DFT results

Q: What does detailed balance with unit sticking on RPBE//rev-vdW-DF2 give for SiH4 adsorbed on the Co/Si-terminated CoSi(100) surface (remark: the same calculation in rev-vdW-DF2 missed its lab check on binding energies)?
A: The common logarithm of the desorption rate coefficient k_des in s⁻¹ at 200 °C is 10.7, the common logarithm of the desorption rate coefficient k_des in s⁻¹ at 300 °C is 11.6 and the common logarithm of the desorption rate coefficient k_des in s⁻¹ at 400 °C is 12.1.